Calculated properties

compound; space group; case; method; remark; result
CdZnS2; P3m1; (0001) plane strained biaxially by +2%; DFT-PBEsol; -; average electron effective mass 0.14 m0
Al2NP; Cm; -; PET-OMat-S (machine-learned potential); without LO-TO splitting; highest Γ-point phonon frequency 665 1/cm